Formula & System & Functional & d_Ge–O (newly formed bond, final state) [Å] & d_H–O (newly formed bond, final state) [Å] \\
\hline
(101) face of α-cristobalite (SiO$_2$) bearing 4.9 single silanols (≡Si–OH) per square nanometre & reaction O-Ge(OEt)3* + H2O → O-Ge(OH)(OEt)2* + EtOH (co-reactant's ligand exchange; following O-H* + Ge(OEt)4 → O-Ge(OEt)3* + EtOH; the grafted Ge is bonded to one O of the surface), lateral cell size 1.63 nm² & r2SCAN+rVV10 & 1.76 & 0.98 \\